First-principles data

formula	space group	case	theory	cleaving energy [J/m2]
Sb4Se3S3	P2/m, #10	atomically thin sheet, 2 layers	optB88-vdW	0.40
PbSnO2	P4/nmm, #129	atomically thin sheet, 3 layers	PBE+D3(BJ)	0.48
Hf2TiS6	C2/m, #12	atomically thin sheet, 1 layer	PET-OMat-S+D3(BJ) (machine-learned potential)	0.42
InGaS2	R3m, #160	atomically thin sheet, 2 layers	PBE+D3(BJ)	0.30
indium(II) telluride (InTe)	P6_3/mmc, #194	atomically thin sheet, 1 layer	PET-MAD-S 1.6+D3(BJ) (machine-learned potential)	0.30
W2Mo2S5Se3	Cm, #8	atomically thin sheet, 2 layers	rev-vdW-DF2	0.40
Ga2TeSe	P3m1, #156	atomically thin sheet, 3 layers	PET-OMat-S+D3(BJ) (machine-learned potential)	0.32
tungsten(IV) sulfide (WS2)	P6_3/mmc, #194	atomically thin sheet, 4 layers	PBE+D3(BJ)	0.59
HfSn2Se6	C2/m	sheet, 2 layers	PBE+D3(BJ)	0.38
r-boron nitride	R3m, #160	atomically thin sheet, 3 layers	rev-vdW-DF2	0.39
diindium pentatelluride (In2Te5)	Cmc2_1, #36	atomically thin sheet, 2 layers	PBE+D3(BJ)	0.40
diantimony triselenide (Sb2Se3)	Pnma, #62	atomically thin sheet, 2 layers	BLYP+D3	0.51